Computed values

## 4H-SiC, F-Be pair (F_i–Be_Si), 4H polytype, charge -1, C1 symmetry, atom: the defect's Be, with 1 F and 3 C as neighbours
DFT-r2SCAN results
highest local vibrational mode (LVM) frequency with only this atom allowed to move: 760 cm⁻¹
single-atom vibrational frequency along the axis of intermediate stiffness with all other atoms frozen: 602 cm⁻¹
Einstein-oscillator wavenumber ν̃_E for one atom vibrating along its axis of smallest force constant in an otherwise rigid lattice: 541 cm⁻¹

## hexagonal BN, vacancy-N pair (V_B–N_B), at the measured lattice, charge +2, C2v symmetry, atom: the other of the defect's two N, with 1 N and 2 B as neighbours
DFT-HSE06 results
remark: the defect's name may not fit its relaxed structure
highest local vibrational mode (LVM) frequency with only this atom allowed to move: 1024 cm⁻¹

## HfSiO4 (I41/amd), F on O's site next to Ti on Hf's site, charge -1, Cs symmetry, atom: the defect's F, with 1 Si and 1 Hf as neighbours
DFT-r2SCAN results
highest local vibrational mode (LVM) frequency with only this atom allowed to move: 627 cm⁻¹
single-atom vibrational frequency along the axis of intermediate stiffness with all other atoms frozen: 287 cm⁻¹
Einstein-oscillator wavenumber ν̃_E for one atom vibrating along its axis of smallest force constant in an otherwise rigid lattice: 209 cm⁻¹

## 3C-GaP, H-N pair (H_i–N_P), charge -1, C2v symmetry, atom: the defect's N, with 4 Ga and 1 H as neighbours
DFT-r2SCAN results
remark: the cell may be too small
highest local vibrational mode (LVM) frequency with only this atom allowed to move: 524 cm⁻¹
single-atom vibrational frequency along the axis of intermediate stiffness with all other atoms frozen: 517 cm⁻¹
Einstein-oscillator wavenumber ν̃_E for one atom vibrating along its axis of smallest force constant in an otherwise rigid lattice: 403 cm⁻¹

## o-HfO2 (Pca21), N-C pair (N_O–C_O), charge 0, at a 4-fold site of O, C1 symmetry, atom: the defect's C, with 1 N, 4 Hf and 2 O as neighbours
DFT-r2SCAN results
highest local vibrational mode (LVM) frequency with only this atom allowed to move: 785 cm⁻¹
single-atom vibrational frequency along the axis of intermediate stiffness with all other atoms frozen: 703 cm⁻¹
Einstein-oscillator wavenumber ν̃_E for one atom vibrating along its axis of smallest force constant in an otherwise rigid lattice: 468 cm⁻¹

## wurtzite AlN (P63mc), Si-Be pair (Si_Al–Be_Al), charge 0, C1 symmetry, atom: the defect's Si, with 4 N as neighbours
DFT-r2SCAN results
highest local vibrational mode (LVM) frequency with only this atom allowed to move: 576 cm⁻¹
single-atom vibrational frequency along the axis of intermediate stiffness with all other atoms frozen: 540 cm⁻¹
Einstein-oscillator wavenumber ν̃_E for one atom vibrating along its axis of smallest force constant in an otherwise rigid lattice: 527 cm⁻¹

## rutile TiO2 (P42/mnm), H-vacancy pair (H_i–V_Ti), charge -3, Cs symmetry, atom: the defect's H, with 1 O as neighbours
DFT-r2SCAN results
remark: the perfect host has unstable modes in r2SCAN
highest local vibrational mode (LVM) frequency with only this atom allowed to move: 3501 cm⁻¹
single-atom vibrational frequency along the axis of intermediate stiffness with all other atoms frozen: 949 cm⁻¹
Einstein-oscillator wavenumber ν̃_E for one atom vibrating along its axis of smallest force constant in an otherwise rigid lattice: 368 cm⁻¹

## wurtzite GaN (P63mc), Mg-Ge pair (Mg_Ga–Ge_Ga), charge 0, C1 symmetry, atom: the defect's Mg, with 4 N as neighbours
DFT-r2SCAN results
highest local vibrational mode (LVM) frequency with only this atom allowed to move: 411 cm⁻¹
single-atom vibrational frequency along the axis of intermediate stiffness with all other atoms frozen: 396 cm⁻¹
Einstein-oscillator wavenumber ν̃_E for one atom vibrating along its axis of smallest force constant in an otherwise rigid lattice: 378 cm⁻¹

## zinc-blende InP, H-vacancy pair (H_i–V_P), charge +2, C3v symmetry, atom: the defect's H, with 1 In as neighbours
DFT-r2SCAN results
highest local vibrational mode (LVM) frequency with only this atom allowed to move: 1349 cm⁻¹
single-atom vibrational frequency along the axis of intermediate stiffness with all other atoms frozen: 439 cm⁻¹
Einstein-oscillator wavenumber ν̃_E for one atom vibrating along its axis of smallest force constant in an otherwise rigid lattice: 427 cm⁻¹

## InGaZnO4 (P2/m), S on O's site, Ga and Zn ordered in rows, charge 0, Cs symmetry, atom: the defect's S, with 1 Ga and 3 In as neighbours
RPBE at r2SCAN's lattice results
remark: the structure may be metastable in r2SCAN
highest local vibrational mode (LVM) frequency with only this atom allowed to move: 447 cm⁻¹

## sinoite (Si2N2O), vacancy-F pair (V_N–F_O), charge -1, C1 symmetry, atom: the defect's F, with 1 Si as neighbours
RPBE at r2SCAN's lattice results
highest local vibrational mode (LVM) frequency with only this atom allowed to move: 532 cm⁻¹

## cubic Y2O3 (Ia-3), F-Al pair (F_O–Al_Y), charge 0, C1 symmetry, atom: the defect's F, with 3 Y and 1 O as neighbours
DFT-r2SCAN results
highest local vibrational mode (LVM) frequency with only this atom allowed to move: 398 cm⁻¹
single-atom vibrational frequency along the axis of intermediate stiffness with all other atoms frozen: 273 cm⁻¹
Einstein-oscillator wavenumber ν̃_E for one atom vibrating along its axis of smallest force constant in an otherwise rigid lattice: 205 cm⁻¹

## cubic Sc2O3 (Ia-3), Al on Sc's site next to F on O's site, charge +1, C1 symmetry, atom: the defect's Al, with 5 O and 1 F as neighbours
HSE06 at r2SCAN's lattice results
highest local vibrational mode (LVM) frequency with only this atom allowed to move: 423 cm⁻¹